the reactant complex of the gas-phase reaction CH3CH2OH + Si(OCH3)(OSiH3)3 → CH3OH + Si(OSiH3)3(OCH2CH3), singlet; second reactant: a molecular model of a methoxy group; surface modeled: silica; PBE0-D3(BJ)//ωB97X-D3(BJ) (remark: not checked against measurements); ΔH(298 K) relative to separated reactants: -28.8 kJ/mol
the product complex of the gas-phase ligand exchange TiBr4 + Zn(C2H5)2 → Ti(C2H5)Br3 + Zn(C2H5)Br, singlet; PBE0-D3(BJ)//ωB97X-D3(BJ) (remark: not checked against measurements); ΔH(298 K) relative to separated reactants: -75.6 kJ/mol